Simulation summary

| crystal | symmetry | case | method | Seebeck coefficient at 300 K (doping 1e+18 per cm³) [μV/K] | Seebeck coefficient at 300 K (doping 1e+19 per cm³) [μV/K] | Seebeck coefficient at 300 K (doping 1e+20 per cm³) [μV/K] | Seebeck coefficient at 300 K (doping 1e+21 per cm³) [μV/K] |
|---|---|---|---|---|---|---|---|
| monoclinic Bi2Ge2O7 | C2/m | valence-band holes | r2SCAN+SOC | 584 | 386 | 194 | 59 |